Calculated properties

r²SCAN gives D019 Ti3In [P6_3/mmc] a bulk modulus of 116 GPa.
HSE06 gives La2BeAl2O7 [P-42_1m] a net magnetic moment of 0.0 μB per atom.
r²SCAN gives Mn3Ni2Zn [C2/m] a volume of 12 Å³ per atom.
r2SCAN+rVV10 gives a TlYTe2(0001) slab [R-3m] (remark: may be polar) a surface energy of 0.7 J/m².
r²SCAN gives PbBi [P6_3/mmc] a bulk modulus of 43 GPa.
r²SCAN gives Sc2TeS [R3m] a mean absorption of a small sphere in water from 400 to 700 nm of 19.8 μm² per μm³.
Boltzmann equation in r2SCAN gives Pb4HfSn2TeO13 [P2_1] (temperature: 300) a mean lattice thermal conductivity at 300 K by the Boltzmann equation in r2SCAN of 0.86 W/(m K), a lattice thermal conductivity in its worst direction at 300 K by the Boltzmann equation in r2SCAN of 0.81 W/(m K), a ratio of the best direction's lattice thermal conductivity to the worst's at 300 K by the Boltzmann equation in r2SCAN of 1.13, a mean width of the phonons, as a share of their frequency, in r2SCAN at 300 K of 7.8 % and a share of the lattice thermal conductivity that is tunnelling between modes in r2SCAN at 300 K of 71 %.
r2SCAN+rVV10 gives the (015) surface of Pd2Pt [Immm] a surface energy of 2.1 J/m².
r²SCAN gives a Ta2NbB2(100) slab [P4/mbm] a work function of 4.1 eV.
phonons at Γ and the response to a field (r2SCAN) predicts that Ag2CdGeS4 [I-42m] (temperature: 900, bands: hse06, carriers: holes, doping: 19) has a static permittivity, as AMSET was given it of 9.6 and a polar phonon's effective energy of 30 meV.
r²SCAN gives a ScMo2C2H(011) slab [Imm2] a surface energy of 2.0 J/m².
Boltzmann equation in r2SCAN gives KNiF5 [Pna21] (temperature: 300) a mean lattice thermal conductivity in r2SCAN at 300 K of 0.52 W/(m K), a lattice thermal conductivity in its worst direction at 300 K by the Boltzmann equation in r2SCAN of 0.42 W/(m K), a ratio of the best direction's lattice thermal conductivity to the worst's at 300 K by the Boltzmann equation in r2SCAN of 1.57, a mean width of the phonons, as a share of their frequency, at 300 K by the Boltzmann equation in r2SCAN of 7.80 % and a share of the lattice thermal conductivity that is tunnelling between modes at 300 K by the Boltzmann equation in r2SCAN of 54.00 %.
r²SCAN gives Sr4HgAl6O14 [I-42m] a net magnetic moment of 0.0 μB per atom.
r²SCAN gives Sr6MgAl6HfO18 [R-3] a density of 4.31 g/cm³ and a cohesive energy of 6.10 eV/atom.
r2SCAN+rVV10 gives the (001) surface of BaSn3S4 [Pm] a surface energy of 0.6 J/m².
Experimentally, Ba2GeSb4S10 (tetragonal) has a density of 4.395 g/cm³ (calculated from X-ray cell). r2SCAN+rVV10 predicts that Ba2GeSb4S10 [P4_2/mbc] has a density of 4.36 g/cm³, an energy above competing phases of -5 meV/atom and a cohesive energy of 3.88 eV/atom.
r²SCAN predicts that Ca2MgMoH6 [Fm-3m] has a density of 3.25 g/cm³, an energy above competing phases of 103 meV/atom and a cohesive energy of 2.93 eV/atom.
r²SCAN gives a Cs3Bi2V3O12(010) slab [Cc] an ionization potential of 5.2 eV.
r²SCAN gives a V6MnFe3(01-15) slab [R-3m] a surface energy of 2.5 J/m².
r²SCAN predicts that Ba4Ca2LaAgHf8O24 [Pm] has a net magnetic moment of 0.0 μB per atom.
DD-r2SCANH gives Be4B6O12S [R3c] an excess of the least direct gap over the band gap by DD-r2SCANH of 0.00 eV.
HSE06 gives HgGeS [Pmn21] a calculated band gap of 0.3 eV.
r2SCAN+rVV10 gives CaY3Te3I2 [R3m] a density of 5.39 g/cm³, an energy above competing phases of 40 meV/atom, a cohesive energy of 4.48 eV/atom and a states at Fermi level of 0.54 per eV per atom.
r²SCAN predicts that Ti10Ge5Si [I422] has a volume of 16 Å³ per atom.
r²SCAN predicts that AgGa5S8 [P-42m] has a formation energy of -0.8 eV per atom.
HSE06 gives CaGe3Te4 [R3m] a calculated least direct gap of 1.22 eV.
r2SCAN+rVV10 gives a MgVS2(001) slab [P4/mmm] a surface energy of 0.8 J/m².
r2SCAN+rVV10 predicts that a HfGaSb(100) slab [Fdd2] has a work function of 4.1 eV.
r²SCAN predicts that Ti2SnB [P6_3/mmc] has a volume of 16 Å³ per atom.
r²SCAN predicts that NaMnTe2 [Pc] has a largest atomic moment of 4.22 μB, a magnetisation of 0.00 T, a size of the spin polarisation at Fermi level of 0.00 % and a lead of parallel spins over the best other order of -9 meV per magnetic atom.
r²SCAN gives a Ti3CN(010) slab [C2/m] a work function of 3.4 eV.
HSEsol predicts that KCaBrCl4 [Pnma] has a volume of 33 Å³ per atom.